Calculated properties

Q: What does r²SCAN give for Lu2In4O9 in No. 165?
A: The hole effective mass in the heaviest direction is 36.54 m0, the energy separation to the next band at the valence band maximum is 0.00 eV, the minimum energy separation to the next conduction band for states near the CBM is 0.92 eV, the minimum energy spacing between the highest and second-highest valence bands near the band edge is 0.00 eV, the magnitude of the exchange splitting of the conduction band edge is 0.00 eV and the splitting between the spin-up and spin-down valence band maxima is 0.00 eV.

Q: What does r²SCAN give for BaBe2N2 in No. 140?
A: The hole effective mass in the heaviest direction is 37.65 m0, the energy separation to the next band at the valence band maximum is 0.50 eV, the minimum vertical separation between the two lowest conduction bands near the CBM is 0.98 eV, the minimum energy spacing between the highest and second-highest valence bands near the band edge is 0.04 eV, the magnitude of the exchange splitting of the conduction band edge is 0.00 eV and the splitting between the spin-up and spin-down valence band maxima is 0.00 eV.

Task: estimate the r2SCAN+rVV10 result for ZnTe.
Answer: hole effective mass in the heaviest direction 0.49 m0, energy separation to the next band at the valence band maximum 0.00 eV, minimum energy separation to the next conduction band for states near the CBM 2.78 eV, minimum energy spacing between the highest and second-highest valence bands near the band edge 0.00 eV, magnitude of the exchange splitting of the conduction band edge 0.00 eV and splitting between the spin-up and spin-down valence band maxima 0.00 eV
In experiments on it, the hole mass is 0.6 m_e (300 K).

Task: estimate the r²SCAN result for MnThSe3 in No. 63.
Answer: hole effective mass in the heaviest direction 1.48 m0, energy separation to the next band at the valence band maximum 0.57 eV, minimum energy separation to the next conduction band for states near the CBM 0.41 eV and minimum energy spacing between the highest and second-highest valence bands near the band edge 0.41 eV

Task: estimate the r²SCAN result for Sr6Si2NH in No. 12.
Answer: hole effective mass in the heaviest direction 0.97 m0, energy separation to the next band at the valence band maximum 0.12 eV, minimum energy separation to the next conduction band for states near the CBM 0.01 eV, minimum energy spacing between the highest and second-highest valence bands near the band edge 0.04 eV and larger of the average electron and hole effective masses 0.41 m0

Q: What does r²SCAN give for CaFeZnAs2 in No. 14?
A: The hole effective mass in the heaviest direction is 5.03 m0, the energy separation to the next band at the valence band maximum is 0.52 eV, the minimum energy separation to the next conduction band for states near the CBM is 0.21 eV, the minimum energy spacing between the highest and second-highest valence bands near the band edge is 0.22 eV, the magnitude of the exchange splitting of the conduction band edge is 0.00 eV and the splitting between the spin-up and spin-down valence band maxima is 0.00 eV.

Q: What does r²SCAN give for Sr5Mg6Hg4P10 in C2/m?
A: The hole effective mass in the heaviest direction is 0.98 m0, the energy separation to the next band at the valence band maximum is 0.03 eV, the minimum energy separation to the next conduction band for states near the CBM is 0.00 eV and the larger of the average electron and hole effective masses is 0.46 m0.

Task: estimate the r2SCAN+rVV10 result for SrCa2H6 in No. 164.
Answer: hole effective mass in the heaviest direction 0.33 m0, energy separation to the next band at the valence band maximum 2.00 eV, minimum energy separation to the next conduction band for states near the CBM 1.43 eV and minimum energy spacing between the highest and second-highest valence bands near the band edge 1.73 eV